Calculated properties

CuTa2O6 (Immm), W substituting for Ta, 1 in 8
functional: r2SCAN+D3(BJ)-ATM
substitution energy: 2.43 eV

tetragonal Ir2CoNi (I4/mmm, tetragonal), Zn substitutional on Co, 20% Zn
functional: PBEsol+DMFT
largest lasting moment of a d shell in the paramagnet: 0.383 μB
largest instantaneous moment of a d shell: 1.521 μB

cubic MoMnIrSi(1 1 0) surface (F-43m, cubic), 8.4 Å film
functional: r2SCAN+rVV10
remark: doubtful
density of states within about 0.2 eV of the Fermi level: 0.533 states/eV per atom
spin polarisation near the Fermi level: 21.86 %
largest spin moment on one atom: 3.685 μB

cubic YAgCuIn(1 1 0) surface (F-43m, cubic), 4.8 Å film
functional: mTASK
density of states within about 0.2 eV of the Fermi level: 0.401 states/eV per atom

orthorhombic Pd2Cu3Ga8 (Cmmm, orthorhombic), Si substitutional on Ga (next to 4 Cu, 4 Ga and 2 Pd), 1 in 16
functional: r²SCAN
remark: doubtful: the k-mesh, or the interpolation on it, may be too coarse
lattice constant a: 8.110 Å
lattice constant b: 12.90 Å
lattice constant c: 3.884 Å
mean distance from the doped site to its 10 nearest neighbours: 2.602 Å

monoclinic Ag4Al3(1 1 0) surface (C2/m, monoclinic), 8.3 Å film
functional: GGA-PBEsol
surface energy: 1.13 J/m2

Rb2NaIrBr6 (P-3m1), (10-10) surface, 19.1 Å film
functional: HSE
theoretical band gap: 3.27 eV

Fe4Co3PtNi2 (P4mm), (110) surface, 6.0 Å film
functional: HSE
magnetic moment: 1.98 μB/atom

RbKS (Pnma), (010) surface, 9.9 Å film
functional: MGGAC
ionization potential: 3.29 eV

Sr2Ca3Zn2 (C2/m)
functional: DFT-LDA
lowest optical phonon at the zone centre (negative if imaginary): 65.91 cm⁻¹

cubic HfPtNi4 (F-43m, cubic), neutral Ni vacancy, 24-atom cell
functional: r²SCAN
mean outward shift of the defect site's first shell of neighbours: -0.047 Å
largest shift of a host atom: 0.051 Å

orthorhombic TiMo3 (Cmmm, orthorhombic), neutral Ti-on-Mo antisite (next to 6 Mo and 2 Ti), 36-atom cell
functional: HSE
density of states within about 0.4 eV of the Fermi level: 0.663 states/eV per atom

BaGe7As12 (R-3)
functional: r²SCAN
formation energy: -0.21 eV/atom

hexagonal tantalum metal (Ta) (P63/mmc, hexagonal)
functional: HSE12s
density of states within about 0.4 eV of the Fermi level: 0.582 states/eV per atom

rhombohedral La2SbSe(11-20) surface (R-3m, rhombohedral), 4.4 Å film
functional: HSE
theoretical band gap: 0.00 eV

K2SrCd2O4 (C2/m), neutral Sr-on-Cd antisite, 27-atom cell
functional: GGA-PBEsol
theoretical widest gap near the Fermi level: 1.258 eV
theoretical gap between filled and empty levels: 1.258 eV

NiTeS, neutral S vacancy in a sheet, 36-atom cell
functional: GGA-PBEsol
remark: doubtful
work function: 4.42 eV

tetragonal Pd2Au (I4/mmm, tetragonal), neutral Pd vacancy, 27-atom cell, Pd-rich
functional: GGA-PBEsol
formation energy: 1.35 eV

monoclinic RhPt2Sn4 (C2/m, monoclinic)
functional: r²SCAN
remark: doubtful: the k-mesh, or the interpolation on it, may be too coarse
lattice constant a: 7.322 Å
lattice constant b: 4.240 Å

orthorhombic GaSeF (Pnnm, orthorhombic), 2D sheet, 2 layers
functional: HSE06+D3
ionization potential: 8.43 eV

hexagonal ZrTiGe (P-62m, hexagonal)
functional: GGA-PBEsol
volume: 17.6 Å³/atom

Hf3ZrP4 (P3m1)
functional: MS-B86bl
density of states within about 0.4 eV of the Fermi level: 0.266 states/eV per atom

tetragonal CrCo5Ga4 (P4/mmm, tetragonal)
functional: PET-OMat-S (machine-learned potential)
shear modulus (Hill average): 72.35 GPa
Young's modulus (Hill average): 190.8 GPa
elastic constant C11: 229.7 GPa
elastic constant C12: 153.0 GPa
elastic constant C13: 147.1 GPa
elastic constant C33: 226.4 GPa

orthorhombic La3NiSi3 (Imm2, orthorhombic)
functional: GGA-PBEsol
formation energy: -0.75 eV/atom